Calculated properties

monoclinic ZrO2 [P21/c], Ni_Zr defect, charge +1, spin 1/2, about C1 symmetry, nucleus: O with 1 Ni at 1.93 Å and 2 Zr at 2.42 to 2.47 Å, with the most spin; PBEsol on HSE06 geometries (remark: a lower, rearranged state exists); ¹⁷O isotropic hyperfine coupling constant: -26.8 MHz; ¹⁷O dipolar hyperfine coupling T (A∥ = a_iso + 2T): -92.8 MHz; electric quadrupole interaction constant eQV_zz/h of O-17: -7.06 MHz; N↑ − N↓ in the atom's Voronoi cell: 0.662 electrons
B diffusion along the coincidence interface of Cu(111) with Si-terminated 3C-SiC(111), matched at 13:9 surface cells, rotated by 13.9°, SiC strained by -1.4% and -1.4%; GGA-PBEsol (remark: the same calculation in r2SCAN missed its lab check; an idealized interface); migration activation energy Em of the B interstitial along [-101]: 1.43 eV; migration activation energy Em of the B interstitial along [1-21]: 1.43 eV
HfZrO4 [Pc], Sr on Hf's site, polar orthorhombic phase, Hf and Zr in alternate (001) planes, charge -1, spin 1/2, about C1 symmetry, nucleus: Zr with 7 O at 2.01 to 2.35 Å, 2.1 Å from the atom with the most spin; r2SCAN on HSE06 geometries (remark: this charge is never the stable one); CQ(⁹¹Zr): -13.4 MHz; N↑ − N↓ in the atom's Voronoi cell: -0.011 electrons
β-Si3N4(0001) (NH2: 6.0/nm², NH: 6.0/nm²), reaction N-H* + N-Ta(NH2)4* → (N)2Ta(NH2)3* + NH3 (condensation; following N-H* + TaCl5 → N-TaCl4* + HCl and then N-TaCl4* + NH3 → N-TaCl3(NH2)* + HCl and then N-TaCl3(NH2)* + NH3 → N-TaCl2(NH2)2* + HCl and then N-TaCl2(NH2)2* + NH3 → N-TaCl(NH2)3* + HCl and then N-TaCl(NH2)3* + NH3 → N-Ta(NH2)4* + HCl; the grafted Ta is bonded to one NH of the surface), lateral cell size 1.50 nm²; HSE06-D3(BJ)//r2SCAN+rVV10 with a ωB97M-V cluster correction (remark: not checked against measurements; may be largely strain); E(separated products) − E(initial state): 0.73 eV; ΔEr to the adsorbed state, before desorption: 0.52 eV; E_des of the gas-phase product: 0.21 eV